Crystal  Symmetry  Case  Method  Remark  Result
Ru atom inserted into amorphous WO3  -  charge +4, mean over cells' lowest sites  DFT-r2SCAN  this method missed its lab check; a learned potential made the glass  dNN of Ru 1.78 Å
hafnium metal  #194  ruthenium on a hafnium site at an I2-type (0001) stacking fault  DFT-r2SCAN  -  nearest-neighbour distance of Ru at the site closest to the fault plane 2.574 Å; nearest-neighbor distance of Ru far from the fault 2.628 Å; relaxation volume far from the fault -8.0 Å3